Calculated properties

Ba3Sr2CaO6 (space group P-62m)
functional: rigid-ion Morse (force field)
polycrystalline shear wave velocity: 2.408 km s⁻¹
θD from the mean sound velocity: 304.0 K

Zr2Ta6Rh (space group Immm)
functional: PET-OMat-S (machine-learned potential)
polycrystalline shear wave velocity: 1.499 km s⁻¹
θD from the mean sound velocity: 191.0 K